Q: What does r2SCAN+rVV10 give for the cubic Co2MnSi (110)/orthorhombic CaZrO3 (001) interface, coincidence cell 2 (remark: this method failed a lab check: work of separation)?
A: The work of separation is 1.54 J/m².

Q: What does r2SCAN+rVV10 give for the B3 AlSb (111)B/hexagonal MgTe (10-10) interface?
A: The work of separation is 0.757 J/m², the shortest distance across is 2.68 Å and the interface dipole is 0.0663 eV.

Q: What does r2SCAN+rVV10 give for Fm-3m LiF(100) on Fm-3m KCl(100)?
A: The work of separation is 0.238 J/m², the shortest distance across is 2.57 Å and the interface dipole is 0.326 eV.

Q: What does r2SCAN+rVV10 give for the rhombohedral PdCoO2 (0001)/hexagonal WSe2 (0001) interface (remark: this method failed a lab check: work of separation)?
A: The work of separation is 1.96 J/m².

Q: What does r2SCAN+rVV10 give for the hexagonal WC (10-10)/face-centered cubic Rh (110) interface?
A: The work of separation is 4.68 J/m², the shortest distance across is 1.94 Å and the contact potential is 0.922 eV.

Task: estimate the r2SCAN+rVV10 result for the cubic LiBr (100)/t-HfO2 (001) interface.
Answer: work of separation 0.611 J/m², shortest distance across 1.88 Å and interface dipole 0.0540 eV

Q: What does r2SCAN+rVV10 give for the Mn5Si3-type Y5Si3 (0001)/hexagonal V2AlC (0001) interface?
A: The work of separation is 3.53 J/m², the shortest distance across is 2.46 Å and the contact potential is -1.11 eV.

Task: estimate the r2SCAN+rVV10 result for the orthorhombic Cu2GeTe3 (010)/cubic ZrN (100) interface.
Answer: work of separation 0.930 J/m², shortest distance across 2.99 Å and contact potential 2.57 eV